DFT results

At the GFN1-xTB (tight binding) level, C (Fd-3m) (-2.4% uniaxial strain along [111]) shows a strain energy of 13.50 meV/atom and a longitudinal stress in uniaxial tension (+) or compression (−) of -32.83 GPa.
According to hybrid DFT (HSE06), half-Heusler HfPdSn (F-43m) (at 0.5 GPa) has a computed E_gap of 0.60 eV.
According to r²SCAN+rVV10, monoclinic copper trifluoride (C2/m, monoclinic) ((001) in-plane biaxial strain of -0.8%) has a net magnetic moment μ of 0.50 μ_B/atom.
At the DFT (r2SCAN) level, NaAlSeS (C2) shows a computed E_gap of 3.68 eV.